Calculated properties

| crystal | symmetry | functional | remark | mixing energy relative to SnB2O3F2 and GeB2O3F2 in the P31m structure [meV/atom] |
|---|---|---|---|---|
| monoclinic SnGeB4O6F4 | Cm | SevenNet-l3i5 (machine-learned potential) | doubtful: it includes the strain energy of another functional's geometry | -0.024 |